ferroelectric LiNbO3 (space group R3c), Zr on Nb's site, with the pure elements as reservoirs; rev-vdW-DF2 with HSE06 band edges (remark: not checked against measurements); formation energy with Fermi level in mid gap -0.55 eV; most stable charge with Fermi level in mid gap -1 e
amorphous 1:2:1 indium-gallium-zinc oxide, 13 O atoms (those within 4 Å of the defect) at an O vacancy (charge 0; the missing O was bonded to 2 Ga and 1 Zn; nearest metals Zn at 1.6 Å, Ga at 1.6 Å, Ga at 1.6 Å, Ga at 3.1 Å and Ga at 3.3 Å); DFT (r2SCAN) (remark: not checked against measurements; a learned potential made the glass); mean initial-state O 1s binding-energy shift (relative to the same atoms without the defect) -0.07 eV
gaseous Hf(NH2), name: amidohafnium; binary-encounter-Bethe (BEB) theory on Hartree-Fock orbitals with an ωB97M-V threshold (remark: not checked against measurements; its ionization threshold is unsure; Hartree-Fock's electronic state may differ from DFT's); electron-impact ionization rate coefficient (Maxwellian electrons, kT = 2 eV) 2.3e-15 m³/s; electron-impact ionization rate coefficient (Maxwellian electrons, kT = 3 eV) 9.6e-15 m³/s; electron-impact ionization rate coefficient (Maxwellian electrons, kT = 5 eV) 3.4e-14 m³/s; electron-impact ionization rate coefficient (Maxwellian electrons, kT = 10 eV) 1.1e-13 m³/s
amorphous InGaZnO$_4$ surface model (OH coverage = 6.9 nm⁻²), band of the bend of OH bonded to Ga and In (the highest in wavenumber of 3 such; one mode per cell), supercell cross-section 1.2 nm²; DFT (PBEsol) (remark: such values missed their lab check in r2SCAN+rVV10; one small patch, and a learned potential made the glass); harmonic wavenumber 1073 cm-1
clean NiAl(110) slab, surface Ni atom (bonded to H, 6 Al and 4 Ni, and to 2 B of the adsorbate; level with the adsorbate-free surface's top heavy atom) beside reacted B2H6 (split into B2H5 (on Al and Ni) and H (on Ni)), adsorbed at a surface density of 1.08 × 10¹⁴ per cm²; r²SCAN+rVV10 (remark: other products may be lower); longest bond length Ni-B (to the adsorbate) 2.11 Å
WF₆* + SiI₃* → WF₅* + SiFI₃* on tetragonal WSi₂(112) (Si termination); harmonic transition-state theory on optB88-vdW//rev-vdW-DF2 (remark: the same calculation in rev-vdW-DF2 missed its lab check on barriers; DFT didn't follow the whole path; further bonds break past the saddle); log10 of the forward rate constant in s⁻¹ (200 °C, per site at unit coverages) 3.3; log10 of the forward rate constant in s⁻¹ (300 °C, per site at unit coverages) 4.9; log10 of the forward rate constant in s⁻¹ (400 °C, per site at unit coverages) 6.0; log10 of the backward rate constant in s⁻¹ (300 °C, per site at unit coverages) 7.7
La-doped wurtzite GaN with La on 8.33% of cation sites, (0001) film, ε$_{xx}$ = ε$_{yy}$ = 0%, single SQS cell (Ga$_{44}$La$_4$N$_{48}$); HSE06 on r²SCAN+rVV10 geometries (remark: this method missed its lab check); calculated band gap (counting any defect levels) 2.80 eV
gas-phase ion-pair formation e⁻ + Si(NMe2)3(OH) → Si(NMe2)2(OH)⁺ + NMe2⁻ + e⁻; r²SCAN-D4//ωB97X-D3(BJ) (remark: not checked against measurements); thermochemical threshold energy at 0 K 9.00 eV
reaction TiOI(g) + e⁻ → TiI(g) + O⁻(g); ωB97M-V//ωB97X-D3(BJ) (remark: not checked against measurements; unsure, as CCSD(T) disagrees); thermochemical threshold energy at 0 K 5.48 eV
La$_2$Si$_2$O$_7$ with an amorphous structure, reaction La-O + HF → La-F + H-O of one molecule with one La-O bond, single 2.38 Å bond chosen for low E$_{TS}$, 6 O around the attacked La, 1 Si and 2 La around the leaving O, whose other bonds make 105° and 138° with this one; r²SCAN+rVV10 (remark: a learned potential made the glass; other bonds change too; the molecule falls apart with no barrier; the attacked bond doesn't fully break); zero-point correction to the reaction energy (from the free gas and the empty glass) 0.08 eV
diamond cubic silicon, hafnium interstitial defect, charge +1, spin 3/2, about Td symmetry, nucleus: Si with 4 Si at 2.35 to 2.36 Å, 5.96 Å from the atom with the most spin, mean of 12 alike; hybrid DFT (HSE06) (remark: the isotropic part lacks core polarization); principal ²⁹Si hyperfine value (smallest in size) -3.69 MHz; principal ²⁹Si hyperfine value (middle in size) -3.73 MHz; principal ²⁹Si hyperfine value (largest in size) -4.42 MHz
aqueous oxidation of the Si-H bond of Si(SiH3)(PH2)(OH)-H (a cluster model of silicon with phosphorus) by peracetic acid, reactants plus 3 explicit H2O, etchant conc. 1 M, multistep oxidative route; LC-ωPBE-D3(BJ)/SMD//B3LYP-D4 (remark: this method missed its lab check); Gibbs energy barrier at 25 °C (largest rise from the reactants or any minimum reached first) 134.7 kJ/mol; log10 of the Eyring rate per bond in s⁻¹ (25 °C, 1 mol/L of etchant) -10.8
amorphous SiO$_2$ film surface with an areal OH density of 4.1/nm², reaction C11H19O2* + H2 → Hthd + H* at a full inhibitor layer of 2,2,6,6-tetramethyl-3,5-heptanedione (enol) (bound by Hthd + OH* → C11H19O2* + H2O; 1.4 per nm²), simulation cell cross-section 1.45 nm²; HSE06-D3(BJ)//r²SCAN+rVV10 (remark: r2SCAN+rVV10 missed its lab check on layers' densities and losses; one patch of a glass that a learned potential made; the reference surface relaxed to a lower form; the slab has a lower form); activation barrier (from the adsorbed state) 1.93 eV; transition-state energy (relative to the separated reactants) 1.86 eV; reaction energy (from the separated reactants to the adsorbed products) 0.51 eV; reaction energy (from the separated reactants to the separated products) 1.47 eV; desorption energy of the gaseous product 0.96 eV
gas-phase reaction MoCl2 → MoCl + Cl; ωB97M(2)//PBE0-D3(BJ); bond dissociation enthalpy at 298 K 387.8 kJ/mol
gas-phase reaction Ru(C2H5)Cp(CO)2 + cyclo[NHSiH2NHSiH2] → Ru(cyclo[NSiH2NHSiH2])Cp(CO)2 + C2H6, second reactant: a molecular model of a silazane ring of two Si; surface modeled: silicon nitride; transition-state theory with Eckart tunneling on PBE0-D3(BJ)//ωB97X-D3(BJ) (remark: not checked against measurements; a structure keeps a stray imaginary mode); log10 of the rate constant in cm³ molecule⁻¹ s⁻¹ (100 °C, high-pressure limit) -43.1; log10 of the rate constant in cm³ molecule⁻¹ s⁻¹ (200 °C, high-pressure limit) -37.3; log10 of the rate constant in cm³ molecule⁻¹ s⁻¹ (300 °C, high-pressure limit) -33.5; log10 of the rate constant in cm³ molecule⁻¹ s⁻¹ (400 °C, high-pressure limit) -30.7
substitutional Ca on the Al site at the 180° domain wall lying in the (10-10) plane of wurtzite AlN, IDB* boundary (zigzag), defect carrying charge -1, sheet density of one defect per 93 Å², wall translated with a flat profile; r²SCAN+rVV10 (remark: not checked against measurements; uncorrected for its images' field, which can attract the wall); barrier for the wall to step through the defect (easier direction) 3.196 eV; barrier for the wall to step through the defect (harder direction) 3.515 eV; highest overall climb for the wall to pass the defect (easier direction) 3.418 eV; highest overall climb for the wall to pass the defect (harder direction) 3.515 eV
Li_i in amorphous WN, largest-void insertion with ionic relaxation, mean of the per-site values; RPBE on r²SCAN geometries (remark: not checked against measurements; a learned potential made the glass); solution energy (against bulk Li) -0.97 eV
the Σ65 (810)[001] symmetric tilt grain boundary in fcc Rh; DFT (r2SCAN) (remark: not checked against measurements); work of separation 3.96 J/m²
Sc-doped wurtzite AlN with Sc on 25% of cation sites, ε = -1% (biaxial), (0001) film, Al$_{36}$Sc$_{12}$N$_{48}$ SQS supercell, collective wurtzite-to-wurtzite inversion via the layered-hexagonal geometry; r²SCAN+rVV10; spontaneous polarization (half the charge switched along c) 122.9 μC/cm²; mean travel of the anions relative to the cations 1.148 Å; effective charge of an anion over its travel -2.97 e
bare TiSi$_2$ (C54) (001), reaction Ru(acac)2(CO)2 → Ru(acac)2(CO)* + CO* (with further changes of bonds; Ru(acac)2(CO)2 = bis(acetylacetonato)dicarbonylruthenium), simulation cell cross-section 1.57 nm²; optB88-vdW//r²SCAN+rVV10 (remark: not checked against measurements; other bonds change too; the slab has a lower form); reaction energy (from the separated reactants to the adsorbed products) -3.11 eV
aluminum (space group No. 225), uniaxial tension along [111] superimposed on a constant hydrostatic pressure of 8 GPa, other stress components relaxed, stress and strain relative to the hydrostatic state; DFT (r2SCAN); stiffness of the softest long-wavelength acoustic wave (at 15% tensile strain) 10.6 GPa; stiffness of the softest long-wavelength acoustic wave (at 17.5% tensile strain) 4.2 GPa
TaN (space group P-6m2), free-standing 0.72 nm thick (0001) film, 5 atomic layers, both faces Ta-terminated, with 6.7 O atoms/nm² adsorbed in an ordered layer on the top face, 300 K, current along [11-20], by projection on atomic spheres; DFT (r2SCAN) (remark: a slightly lower magnetic state may exist); share of the ballistic conductance (on the adsorbed O) 2.9 %; share of the ballistic conductance (layer 1 from the top, Ta) 34.5 %; share of the ballistic conductance (layer 2 from the top, N) 1.2 %; share of the ballistic conductance (layer 3 from the top, Ta) 6.9 %; share of the ballistic conductance (layer 4 from the top, N) 2.2 %; share of the ballistic conductance (layer 5 from the top, Ta) 52.3 %
scandium trialuminide (space group No. 221), suspended 0.55 nm diameter [110]-oriented nanowire, modeled as a periodic Al$_6$Sc$_2$ cell of 8 atoms; PBEsol on rescaled r²SCAN geometries; density of states at the Fermi level 0.997 states/(eV atom)
Ge (space group Fd-3m), slip by 1/6[11-2] on (111), in the glide set, under 2% compressive biaxial strain in the plane; HSE06 on r²SCAN geometries (remark: not checked against measurements; the cell has little or no gap); unstable stacking fault energy (relaxed only along the normal) 1804 mJ/m²; fault energy after the whole slip (relaxed only along the normal) 45.2 mJ/m²
gas-phase ion-pair formation e⁻ + MoCl3(NMe2) → MoCl2(NMe2)⁺ + Cl⁻ + e⁻; ωB97M-V//ωB97X-D3(BJ) (remark: not checked against measurements); thermochemical threshold energy at 0 K 7.52 eV
amorphous SiCN:H dielectric whose H atomic fraction is 21% (represented by Si$_{46}$N$_{32}$C$_{26}$H$_{28}$), one Kr atom; PBE0-D3(BJ) on r²SCAN+rVV10 geometries (remark: not checked against measurements; the glass is a bond-switching model; in some cells counted from a lower form of the glass); solution energy at the lowest site (from the free gas, negative if bound, median over 5 cells) -0.30 eV
monoclinic zirconium dioxide, molybdenum incorporated on the zirconium sublattice, total magnetization (μB): 0 for q = +2, 1 for q = +1; DD-r²SCAN (remark: such values missed their lab check); relaxation energy (charge +2, from the geometry of charge +1) 0.93 eV; Huang Rhys factor (charge +2, from the geometry of charge +1) 17; effective phonon energy (charge +2, along the +2/+1 configuration coordinate) 48 meV; relaxation energy (charge +1, from the geometry of charge +2) 1.01 eV; Huang Rhys factor (charge +1, from the geometry of charge +2) 19; effective phonon energy (charge +1, along the +2/+1 configuration coordinate) 48 meV
SiOCN (amorphous, 11 at% H, model formula Si$_{40}$O$_{40}$N$_{18}$C$_{10}$H$_{14}$), reaction Si-C + NH3 → Si-NH2 + H-C of one molecule with one Si-C bond, at a representative 1.86 Å Si–C bond, attacked Si coordinated by 2 O, 1 N and 1 C, leaving C by 2 H and 2 Si at 109°, 110° and 112° to the bond; transition-state theory on r²SCAN+rVV10 (remark: not checked against measurements; the glass is a bond-switching model; may be several orders of magnitude too high; no tunnelling or back reaction); log10 of the rate constant in s⁻¹ (once the molecule is beside the bond, 25 °C) -28.5; log10 of the rate per bond in s⁻¹ (in equilibrium with the gas at 1 bar, 25 °C) -28.6
Rh$_3$Te$_8$ (space group No. 148), r2SCAN-optimized geometry; LAK (remark: without dispersion, so weakly bound layers or chains may lie too far apart); mean Fermi velocity 4.42 ×10⁵ m/s
copper (space group No. 225), Cu-site Ga at the energy barrier top for 1/6[11-2] shear on (111); PBEsol on r²SCAN geometries (remark: not checked against measurements); segregation energy (on the site nearest the fault plane, negative if bound) -0.058 eV
the gas-phase reaction SiH3F → SiH2 + HF; transition-state theory on ωB97M(2)//PBE0-D3(BJ) (remark: not checked against measurements); log10 of the high-pressure rate constant in s⁻¹ (200 °C) -26.8; log10 of the high-pressure rate constant in s⁻¹ (300 °C) -19.6; log10 of the high-pressure rate constant in s⁻¹ (400 °C) -14.6
amorphous In-Ga-Zn oxide (In:Ga:Zn = 2:2:1), O atom (bonded to 2 In and 1 Ga; to 3 In and 1 Ga without the defect; 3.53 Å from the defect) at interstitial H (charge +1; as a hydroxyl; nearest metals Ga at 2.4 Å, Zn at 2.5 Å, Ga at 2.5 Å, Ga at 2.8 Å and In at 2.9 Å); HSE06 on r²SCAN geometries (remark: such values missed their lab check; a learned potential made the glass; includes a lasting rearrangement of the glass); quadrupole coupling C_Q of ¹⁷O 5.39 MHz